DFT results

Crystal & Space group & System & Method & Remark & Result \\
\hline
InN & P6$_{3}$mc & Mn replacing In at the I$_{2}$ fault, (0001) plane,, q = -1 & r²SCAN & - & QTAIM charge of Mn in the site adjacent to the fault plane 1.38 e; distance between manganese and its closest atom, for Mn on the site nearest the fault plane 2.081 Å; Bader charge of Mn far from the fault 1.39 e; d$_{NN}$(Mn) far from the fault 2.069 Å \\
gaseous RuO2H2 & - & name: dihydridodioxoruthenium & binary-encounter-Bethe (BEB) theory on Hartree-Fock orbitals with an ωB97M-V threshold & not checked against measurements; its ionization threshold is unsure; Hartree-Fock's electronic state may differ from DFT's & σ$_{max}$ (total electron-impact ionization) 7.32 Å²; electron impact energy at maximum σ$_{ion}$ 94 eV \\
reaction Ru(EtCp)2* → Ru(cyclo[C(CHCH3)CHCHCHCH])(EtCp)* + H* on Ru(0001) precovered with 10.1 H per nm² & - & surface cell area 1.59 nm² & rev-vdW-DF2 & this method missed its lab check on clean surfaces' barriers; the search may have missed a lower arrangement of the layer & E$_{a}$ from the adsorbed reactant 0.51 eV; E$_{TS}$(covered) − E$_{TS}$(clean), both relative to the gas phase 0.32 eV \\
one N atom replacing one O atom in a-InGaZnO$_{4}$ cooled at a rate of 270 K ps⁻¹ & - & O site, originally CN = 4 with r(Zn–O) = 1.87, 1.98 Å and r(In–O) = 2.08, 2.22 Å & HISS & a learned potential made the glass; not checked against measurements, and a related check on crystals missed; one site in one model; includes a lasting rearrangement of the glass & (-1/+1) level's depth below the conduction band minimum 1.24 eV; (-1/+1) level relative to the valence band maximum 1.95 eV \\
aqueous cleavage of the Si-N bond of Si(OH)3-NHSiH3 (a cluster model of silicon nitride) by water (helped by NH4⁺) & - & associative attack at 1 molar etchant, with 3 more water molecules included explicitly & r²SCAN-D4/SMD//B3LYP-D4 & this method missed its lab check & Gibbs free energy of association of the separated reactants into the reactant complex at 25 °C 14.1 kJ mol⁻¹; activation free energy ΔG‡ from the isolated reactants to TS1 at 25 °C (H transfer with formation of the Si-O bond) 56.6 kJ mol⁻¹; G(first intermediate, adduct) − G(separated reactants) at 25 °C 53.0 kJ mol⁻¹; ΔG(separated reactants → TS2) at 25 °C with 2 H transfers in TS2 44.9 kJ mol⁻¹; relative free energy at 25 °C of the adduct formed as the second intermediate, with the sum of the isolated reactants set to zero 21.1 kJ mol⁻¹; G$_{rel}$ of the 3rd TS (Si-N bond-breaking step, T = 25 °C, zero at isolated reactants) 29.5 kJ mol⁻¹ \\
gaseous La(OMe) & - & name: methoxolanthanum & PBE0-D3(BJ)//ωB97X-D3(BJ) & - & triplet energy relative to the singlet (without ZPE) 0.14 eV \\
ZrN & Fm$\bar{3}$m & one C atom captured by the Zr monovacancy & RPBE on rescaled r²SCAN geometries & not checked against measurements & log10 of the vacancy concentration per host atom required to trap 50% of the C at 100 °C -11.4; log10 of the vacancy concentration per host atom required to trap 50% of the C at 400 °C -6.3; log10 of the vacancy concentration per host atom required to trap 50% of the C at 800 °C -3.9 \\
appearance of I⁺ from gaseous SnHI under electron impact (co-products: SnH + 2 e⁻) & - & - & ωB97M-V//ωB97X-D3(BJ) & not checked against measurements & thermochemical threshold at 0 K 12.91 eV \\
a free-standing (010) film of 4 cation layers cut from monoclinic (P21/c) Hf0.5Zr0.5O2 & - & Hf and Zr in alternate planes, bare & one-shot HSE06 on r²SCAN+rVV10 orbitals and geometries & not checked against measurements; the film left that phase as it relaxed, and what it became depends on the search & surface excess energy per unit area relative to the parent crystal, averaged over both sides 1.148 J/m2; energy with respect to the bulk monoclinic (P21/c) phase 475.7 meV per cation \\
H interstitial near the amorphous Al$_{2}$O$_{3}$/amorphous InGa$_{3}$Zn$_{2}$O$_{8}$ interface & - & 2.6 Å inside a-Al$_{2}$O$_{3}$ from interface 1, coordinated by 1 O (q = +1) or 1 Al (q = -1) & HSE06 & one site in one model; shallow levels aren't counted & stable charge state q for any E$_{F}$ in the a-InGa$_{3}$Zn$_{2}$O$_{8}$ gap 1 e \\
zinc-blende InP & - & Mg$_{\mathrm{In}}$ defect, charge state -1, free-carrier scattering neglected, defect concentration 1 × 10²⁰ cm⁻³ & HSE06 (partly with r²SCAN force constants) + T-matrix and Boltzmann transport & the same calculation in r2SCAN missed its lab check on dopants that give free carriers; the change in the bonds probably reaches beyond the atoms calculated & κ$_{L}$ (300 K, defect mass perturbation only) 38.7 W/(m·K) \\
Ge (Fd-3m) with Sb on 0.781% of the Ge sites (3.4×10²⁰ cm⁻³) & - & periodic array of neutral dopants, at the undoped r2SCAN lattice, no spin-orbit coupling, conduction band edge taken at L & r²SCAN & the same calculation in HSE06 missed its lab check & Burstein–Moss shift of the undoped host at the same electron concentration in the rigid-band approximation 0.373 eV; Drude effective mass of the dopant-free host with as many conduction electrons, modelled with rigid bands 0.146 m_0; unscreened Drude plasma frequency of the pure host with equivalent rigid-band electron doping 1.80 eV \\
reaction SiN(CH3)2* → N(CH3)2* + Si* on Si-terminated IrSi(011) (axes b < a < c) & - & - & rev-vdW-DF2 & this method missed its lab check & E$_{a}$ from the adsorbed reactant 0.20 eV \\
the gas-phase reaction GaMe(NMe2)2 → GaMe(NMe2) + NMe2 & - & - & a collision-limit estimate on PBE0-D3(BJ) & not checked against measurements & log10(k∞,max/s⁻¹) at 200 °C -13.3; log10(k∞,max/s⁻¹) at 300 °C -7.5; log10(k∞,max/s⁻¹) at 400 °C -3.5 \\
amorphous SiO$_{2}$ with 4.1 OH/nm² & - & tetrakis(dimethylamido)zirconium adsorbed on a full inhibitor layer of acetic acid (bound by AcOH + OH* → C2H3O2* + H2O; 3.4 per nm²), less one molecule per cell,, 1.45 nm² supercell & optB88-vdW//r²SCAN+rVV10 & not checked against measurements; one patch of a glass that a learned potential made; the slab has a lower form & E$_{ads}$ of the molecule (negative = bound) -1.20 eV \\
the reaction HCHO* → HCO* + H* on Mo(110) & - & - & r²SCAN+rVV10//rev-vdW-DF2 & not checked against measurements & reaction energy for separately adsorbed reactants and products -0.49 eV \\
single gas-phase pair of neutral H and Cs atoms & - & lowest state found, referenced to the free atoms & scalar-relativistic PBE0 & not checked against measurements & interaction potential at an internuclear distance of 0.6 Å 91.25 eV; interaction potential at an internuclear distance of 0.7 Å 58.30 eV; interaction potential at an internuclear distance of 0.8 Å 37.85 eV; interaction potential at an internuclear distance of 0.9 Å 24.99 eV; interaction potential at an internuclear distance of 1 Å 16.79 eV; interaction potential at an internuclear distance of 1.1 Å 11.55 eV \\
polar o-phase (Pca21) ZrO$_{2}$ (100) film with 6 layers of metal ions and vacuum on both sides & - & c-axis polarization, 2 HCl added to each side of the slab, in-plane cell area 26 Å² & one-shot HSE06 on r²SCAN+rVV10 orbitals and geometries & this method missed its lab check; sensitive to the arrangement of H; the k-mesh can miss a band edge & ionisation energy I from bulk E$_{v}$ (mean of top and bottom faces) 9.58 eV \\
polar o-phase (Pca21) HfO$_{2}$ (011) film with 8 layers of metal ions and vacuum on both sides & - & c-axis polarization, 3 HCl added to each side of the slab, in-plane cell area 37 Å² & r²SCAN+rVV10 & not checked against measurements; it may have no barrier to the lower form; only metastable & bulk-referenced out-of-plane strain between cation planes 7 and 8 (labeled from the face with positive bound polarization charge) 0.4 % \\
Mo$_{3}$Al & Pm$\bar{3}$n & Mo$_{\mathrm{Al}}$ defect & r²SCAN & - & relaxation volume in a 216-site supercell 3.9 Å³; shortest defect–Mo distance 2.78 Å; Bader charge on the Mo point-defect atom -0.05 e \\
gas-phase dissociative electron attachment e⁻ + c-C4F7 → c-C4F6⁻ + F & - & parent molecule: heptafluorocyclobutyl radical & B2GP-PLYP-D3(BJ)//ωB97X-D3(BJ) & not checked against measurements & thermochemical threshold at 0 K 1.60 eV \\
dissociative electron attachment to gas-phase LaH$_{3}$ yielding H⁻ and LaH$_{2}$ & - & - & B2GP-PLYP-D3(BJ)//ωB97X-D3(BJ) & not checked against measurements & thermochemical threshold at 0 K 2.28 eV \\
the gas-phase ligand exchange MoO2Cl2 + AlH3 → MoH(O)2Cl + AlH2Cl & - & - & PBE0-D3(BJ)//ωB97X-D3(BJ) & not checked against measurements & relative enthalpy ΔH of the singlet TS in step 2 of 2 at 298 K (separated reactants as zero) -58.8 kJ mol⁻¹ \\
gas-phase ligand exchange Cu(iPr-amd) + SiH2Cl2 → CuCl + SiH2ClN(C(CH3)(NCH(CH3)2))(CH(CH3)2) & - & iPr-amd: N,N'-diisopropylacetamidinate & transition-state theory with Eckart tunneling on ωB97M-V//ωB97X-D3(BJ) & not checked against measurements; a lower saddle may exist; overstated, as the saddle lies below the reactants; the pair may be trapped as a complex & log₁₀ of the rate coefficient in cm³ molecule⁻¹ s⁻¹ at 100 °C in the high-pressure limit -10.9; log₁₀ of the rate coefficient in cm³ molecule⁻¹ s⁻¹ at 200 °C in the high-pressure limit -12.0; log₁₀ of the rate coefficient in cm³ molecule⁻¹ s⁻¹ at 300 °C in the high-pressure limit -12.7; log₁₀ of the rate coefficient in cm³ molecule⁻¹ s⁻¹ at 400 °C in the high-pressure limit -13.2 \\
near-interfacial N DB site (backed by one Al and two Ga) with hydrogen added to it in the Al$_{2}$O$_{3}$/Al$_{0.25}$Ga$_{0.75}$N(0001) heterostructure & - & 1.3 Å inside Al$_{0.25}$Ga$_{0.75}$N from interface 2, Al$_{2}$O$_{3}$/Al$_{0.25}$Ga$_{0.75}$N on the (000$\bar{1}$) N face & HISS & one site in one model; a lower structure may be missing; not checked against measurements & energy of reaction for passivation, with the atomic chemical potential fixed by H$_{2}$ molecules and E$_{F}$ at the centre of the Al$_{0.25}$Ga$_{0.75}$N band gap (negative if energy is released) -2.28 eV \\
the gas-phase reaction ZnMe(OiPr) → ZnMe(OH) + propene & - & - & CCSD(T)//PBE0-D3(BJ) & not checked against measurements & ΔH‡_298K for a single step 257.6 kJ mol⁻¹ \\
P-4m2 Si$_{3}$Ge with 1.56% of the Ge atoms replaced by P (1.9×10²⁰ cm⁻³) & - & ordered alloy, neutral dopants in a periodic supercell, undoped r2SCAN lattice parameters, -42m site symmetry & r²SCAN & not checked against measurements & average P nearest-neighbor distance 2.350 Å; P displacement from the substitutional site 0.00 Å; mean nearest-neighbour distance at the substitution site in the pristine host 2.396 Å \\
amorphous TiO$_{2}$ with 4.1 OH/nm² & - & reaction O-H* + Ru(tmm)(CO)3 → O-Ru(CO)3(tmm·H)* (Ru(tmm)(CO)3 = tricarbonyl(trimethylenemethane)ruthenium) at a full inhibitor layer of aniline (bound by aniline + OH* → C6H6N* + H2O; 2.7 per nm²), 10 Pa gas pressure, 1.46 nm² cell & transition-state theory on rev-vdW-DF2//r²SCAN+rVV10 & not checked against measurements; an unconfirmed saddle; one patch of a glass that a learned potential made; with estimated vibrations & Arrhenius E$_{a}$ of the reaction from the adsorbed state at 250 °C 1.55 eV; base-10 logarithm of the unimolecular rate constant from the adsorbed state in s⁻¹ at 250 °C -2.4; log10 of the reactive sticking coefficient at 250 °C -13.4 \\
wurtzite GaN & P6$_{3}$mc & Ti$_{\mathrm{i}}$ defect, μ$_{tot}$(q = +4) = 0 μB, μ$_{tot}$(q = +3) = 1 μB & r²SCAN + one-dimensional multiphonon theory with HSE06 coupling & the repulsion is overstated; such values missed their lab check badly, and real capture can be far faster & direct multiphonon hole capture cross-section at room temperature, charge state +3 1.2e-22 cm² \\
reaction Hf(N(CH3)2)(Cp)* → Hf(Cp)* + N(CH3)2* on Si-terminated HfSi(210) (axes b < c < a) & - & - & harmonic transition-state theory on optB88-vdW//rev-vdW-DF2 & the same calculation in rev-vdW-DF2 missed its lab check on barriers & 200 °C forward rate constant, log10(k/s⁻¹) -3.4; 300 °C forward rate constant, log10(k/s⁻¹) -0.5; 400 °C forward rate constant, log10(k/s⁻¹) 1.6; log10(k$_{rev}$/s⁻¹) at 300 °C, per site at unit coverages 7.0 \\
first transition state in the aqueous oxidation of the Si-Si bond of Si(OH)3-SiH3 (a cluster model of silicon) by HO2⁻ & - & 4 further explicit waters, etchant at 1 mol/L, multistep oxidation; at this point: Si-O forms & B3LYP-D4/C-PCM & - & Si-Si bond distance (bond to the leaving group) 2.327 Å; unsigned wavenumber of the imaginary mode 55 1/cm; forming Si–O bond distance 2.489 Å; bond angle between the attacking and departing groups 71 deg \\
gas-phase reaction Zr(tBu)4 → ZrH(tBu)3 + Me2C=CH2 & - & - & ωB97M(2)//PBE0-D3(BJ) & not checked against measurements & ΔH$_{rxn}$ at 298 K 87.2 kJ mol⁻¹ \\